First-principles data

Formula & Symmetry & Method & Result \\
\hline
MoNi9Sn2 & P4/mmm & r2SCAN & Js 0.063 T; spin polarisation at the Fermi level 35 % \\
GdIr3B2 & P6/mmm, no. 191 & r2SCAN & Js 1.06 T; spin polarisation at the Fermi level 11 % \\
SrPuCl4 & C2/c, no. 15 & r²SCAN+U & Js 0.42 T \\
Mn6OF11 & Amm2 & r²SCAN+U & Js 0.46 T; spin polarisation at the Fermi level 100 % \\
BaPuCl6 & R-3, no. 148 & r²SCAN+U & Js 0.18 T \\
KPuVO5 & C2/c, no. 15 & r2SCAN & Js 0.35 T \\
Rb3VOF5 & I4mm, no. 107 & r²SCAN+U & Js 0.063 T \\
Sc3CrFe8 & R3m, no. 160 & r2SCAN & Js 0.85 T; spin polarisation at the Fermi level -64 % \\
LaSc2Zn3 & P4/mmm, no. 123 & r2SCAN & Js 0.045 T; spin polarisation at the Fermi level 7 % \\
Na2AuO2 & I4/mmm & r2SCAN & Js 0.16 T; spin polarisation at the Fermi level -91 % \\
KLi2SnF8 & P-1, no. 2 & r2SCAN & Js 0.070 T \\
Ni2RhSe4 & Imma, no. 74 & r2SCAN & Js 0.015 T; spin polarisation at the Fermi level -6 % \\